{"formula": "Ge₆Te₅S", "case": "nanosheet", "xc": "SevenNet-0 (machine-learned potential)", "enthalpy of mixing from the two-dimensional end members GeTe and GeS of the same structure type [meV/atom]": 11.05}